Crystal; Space group; System; Theory; Remark; γ_surf [J m⁻²]; lab value
rhombohedral ordered Mg0.5Zn0.5O(11-20) surface; R3m, #160; slab thickness = 6.5 Å; rigid-ion Morse (force field); -; 1.3; -
HfZrNbN3; I4mm; (110) surface, 8.9 Å film; DFT (PBE); doubtful: it includes the strain energy of another functional's geometry; 1.3; -
hexagonal ordered Cd0.5Zn0.5S(10-10) surface; P63mc, #186; slab thickness = 10.4 Å; PET-OMat-S (machine-learned potential); -; 0.4; -
hexagonal YNiAl(10-10) surface; P-62m, #189; slab thickness = 6.0 Å; r2SCAN meta-GGA; doubtful: it includes the strain energy of another functional's geometry; 1.6; -
zinc-blende boron nitride(110) surface; -; slab thickness = 12.8 Å; DFT (PBE); -; 2.8; -
orthorhombic YSc2InAlN5(010) surface; Imm2, #44; slab thickness = 6.9 Å; DFT (PBEsol); -; 1.0; -
tetragonal LaSi2NbO8(100) surface; I-4m2, #119; slab thickness = 6.9 Å; r2SCAN meta-GGA; doubtful: it includes the strain energy of another functional's geometry; 0.6; -
C49 titanium disilicide(001) surface; -; slab thickness = 8.9 Å; PET-OMAD-S (machine-learned potential); -; 1.8; -
trigonal ordered Ga0.25Al0.75As(11-20) surface; P-3m1, #164; slab thickness = 3.7 Å; DFT (PBEsol); -; 0.4; -
hexagonal CeNiAs(11-20) surface; P63/mmc, #194; slab thickness = 6.1 Å; DFT (PBEsol); -; 1.6; -
tetragonal PbSi2Ge3(100) surface; I-4m2, #119; slab thickness = 8.2 Å; DFT-LDA; doubtful: it includes the strain energy of another functional's geometry; 0.9; -
monoclinic CuGaSSe(010) surface; Cc, #9; slab thickness = 15.4 Å; DFT-LDA; doubtful: it includes the strain energy of another functional's geometry; 0.6; -
HfZr2S6; P-3m1; (11-20) surface, 9.3 Å film; DFT-LDA; -; 0.3; -
WMo; C2/m; (100) surface, 8.9 Å film; PET-MAD-S 1.6 (machine-learned potential); -; 3.3; -
Pb4SnS2Te3; R-3m; (11-20) surface, 6.6 Å film; r2SCAN meta-GGA; -; 0.5; -
hexagonal MoPb2(0001) surface; P6222, #180; slab thickness = 7.6 Å; MACE-MPA-0 (machine-learned potential); -; 0.5; -
monoclinic MgGeO3 (magnesium metagermanate); C2/m, #12; (001) face, slab thickness = 17.2 Å; DFT (PBE); -; 1.2; -
wurtzite gallium(III) phosphide(11-20) surface; P63mc, #186; slab thickness = 7.7 Å; RPBE+D3; doubtful: it includes the strain energy of another functional's geometry; 0.9; GaP (F-43m): surface energy 1.5 J/m² (single crystal, (110) face, indentation bend fracture)
rock-salt niobium(IV) carbide(001) surface; Fm-3m, #225; slab thickness = 9.0 Å; MACE-MPA-0 (machine-learned potential); -; 1.6; NbC (Fm-3m): mean surface energy 2.35 J/m²
cubic InBTeF4(110) surface; F-43m, #216; slab thickness = 13.6 Å; DFT (PBE); doubtful: the cells may differ in a second way, such as a distortion that only some of them made, so their differences needn't come from the stated change; -0.7; -
hexagonal AuAg3(0001) surface; P63/mmc, #194; slab thickness = 9.4 Å; RPBE; doubtful: it includes the strain energy of another functional's geometry; 0.5; -
monoclinic CuAl3(010) surface; C2/m, #12; slab thickness = 5.6 Å; DFT (PBEsol); -; 1.2; -
orthorhombic HfO2 (hafnium dioxide); Pca21, #29; (010) face, slab thickness = 15.2 Å; rSCAN; doubtful: it includes the strain energy of another functional's geometry; 2.1; -
orthorhombic GaAl2As3(100) surface; Imm2, #44; slab thickness = 4.1 Å; DFT-LDA; doubtful: it includes the strain energy of another functional's geometry; 0.7; -